DFT results

When a (01-15) slab of YFe2O4 (R-3m) (Fe-terminated, with O, O and Y beneath) is calculated with r2SCAN, the local moment on the iron atoms nearest the surface is 3.19 μ_B.
We ran r2SCAN on a (100) slab of NiPt8 (I4/mmm) (terminated by half a layer of NiPt2, with 3 Pt beneath) and found that its local moment on the nickel atoms nearest the surface is 1.24 μ_B.
When a (110) slab of AgCrHfS4 (Imma) (terminated by half a layer of Ag, with S beneath) is calculated with r2SCAN, the local moment on the chromium atoms nearest the surface is 2.71 μ_B.
When the (111) surface of Ti2Co6B (Fm-3m) (ending in TiCo3 over B) is calculated with r2SCAN, the local moment on the cobalt atoms nearest the surface is 1.28 μ_B and the local moment on the titanium atoms nearest the surface is 0.78 μ_B.
When a (0001) slab of Sm2Co5Ga2 (R-3m) (terminated by half a layer of Co, with Sm beneath) is calculated with r2SCAN (remark: 4f moments left out), the local moment on the cobalt atoms nearest the surface is 2.00 μ_B.
When the (010) surface of EuNi5As3 (Cmcm) (ending in 2 Ni over Eu) is calculated with r2SCAN, the local moment on the europium atoms nearest the surface is 6.78 μ_B.
We ran r2SCAN+rVV10 on the (010) surface of C14H28Cu2O20 (P-1) (ending in H (out of HO) over H, H (out of H2O), HO (out of H2O), O (out of HO) and H) and found that its local moment on the copper atoms nearest the surface is 0.72 μ_B.
When a (201) slab of TlEuMo2O8 (P4/nnc) (terminated by O (out of Mo2O2), with O, half a layer of Mo2O2, O, O, TlEu, O, O, O, Mo2O (out of Mo2O2) and O beneath) is calculated with r2SCAN, the local moment on the europium atoms nearest the surface is 5.97 μ_B.
We ran r2SCAN+U on a (121) slab of La3VO5(OH)3 (P2_1/m) (terminated by H (out of VO2H), with O (out of O2H), OH (out of O2H), 4 O, VO2 (out of VO2H) and 3 La beneath) and found that its local moment on the vanadium atoms nearest the surface is 0.69 μ_B.
We ran r2SCAN+U on a (001) slab of SrNiRuO6 (C2) (terminated by half a layer of Sr, with 3 O beneath) and found that its local moment on the ruthenium atoms nearest the surface is 0.90 μ_B.
We ran r2SCAN on a (201) slab of Pu2Pt2In (P4/mbm) (Pt-terminated, with Pu beneath) and found that its local moment on the plutonium atoms nearest the surface is 4.93 μ_B.
When the (110) surface of Mn2Sn3O8 (C2/m) (ending in O over O and Mn) is calculated with r2SCAN+U, the local moment on the manganese atoms nearest the surface is 3.97 μ_B.
When a (110) slab of CsAgF3 (I4/mcm) (terminated by half a layer of Cs, with F beneath) is calculated with r2SCAN, the local moment on the silver atoms nearest the surface is 0.42 μ_B.
We ran r2SCAN on a (310) slab of Sr2Cu(PO4)2 (C2/m) (terminated by 2 O, with O beneath) and found that its local moment on the copper atoms nearest the surface is 0.61 μ_B.
When a (103) slab of tetragonal Ba2YCu3O6 (O-terminated, with O and O beneath) is calculated with r2SCAN, the local moment on the copper atoms nearest the surface is 0.32 μ_B.
When a (11-3) slab of double perovskite La2ZnRhO6 (O-terminated, with 3 O beneath) is calculated with r2SCAN, the local moment on the rhodium atoms nearest the surface is 0.54 μ_B.